With r2SCAN molecular dynamics, we obtain for the recoil ejection of SiI from the surface of H-terminated Si(111) (initially one H per surface Si) with 5.2 H atoms per nm² replaced by I (kick along the outward normal to the group SiI as a whole, which has 3 Si-Si bonds to the surface and whose Si lies 2.45 Å below the highest atom, 1.15 nm² cell at 0 K, one trajectory after a recoil of 29.17 eV, the departing fragment being the kicked atoms with any ligands that hung on them, less any that have broken away) an inward force on the departing fragment at 64.91 fs of 1.28 eV/Å, an inward force on the departing fragment at 74.87 fs of 0.88 eV/Å and an inward force on the departing fragment at 124.79 fs of -0.06 eV/Å. Calculations on the recoil ejection of Hf from the surface of reconstructed bare monoclinic HfO2(001) with O then replaced by S at 11.4 per nm² (kick along the outward normal to the Hf atom, which has 2 Hf-O and 5 Hf-S bonds to the surface and lies 1.36 Å below the highest atom, 1.06 nm² cell at 0 K, one trajectory after a recoil of 21.3 eV, the departing fragment being the kicked atoms with any ligands that hung on them, less any that have broken away) with r2SCAN molecular dynamics yield an inward force on the departing fragment at 89.97 fs of 5.24 eV/Å, an inward force on the departing fragment at 108.99 fs of 2.43 eV/Å, an inward force on the departing fragment at 129.56 fs of 5.64 eV/Å, an inward force on the departing fragment at 161.64 fs of 6.99 eV/Å, an inward force on the departing fragment at 260.75 fs of 0.45 eV/Å and an inward force on the departing fragment at 319.02 fs of -2.66 eV/Å.